cubic hafnium carbide (Fm$\bar{3}$m), 1/2[1$\bar{1}$0](111) slip / r²SCAN / magnitude of the slip vector: 3.282 Å